Simulation summary

1. HfTaNbC3 (space group P-3m1), P-3m1 order with 33% unlike pairs: optB88-vdW (remark: doubtful: it includes the strain energy of another functional's geometry) formation energy -0.8 eV/atom
2. CuAsPCl (space group P3m1, No. 156): MACE-MPA-0+D3(BJ) (machine-learned potential) lowest optical-branch frequency at the BZ center (negative for an imaginary mode) 32.63 cm^-1